{"compound": "C2H9CoNO7P2", "space_group": "P-1", "method": "r2SCAN+U+rVV10", "elastic constant (C44) [GPa]": 14.4, "elastic constant (C55) [GPa]": 19.2, "elastic constant (C66) [GPa]": 29.3, "elastic constant (C14) [GPa]": -6.3, "elastic constant (C15) [GPa]": -6.8, "elastic constant (C16) [GPa]": -5.9}
{"compound": "ZrTi4Rh", "space_group": "C2/m", "method": "DFT-r2SCAN", "elastic constant (C44) [GPa]": 56.6, "elastic constant (C55) [GPa]": 58.8, "elastic constant (C66) [GPa]": 66.4, "elastic constant (C15) [GPa]": 7.3, "elastic constant (C25) [GPa]": -8.6, "elastic constant (C35) [GPa]": -10.7}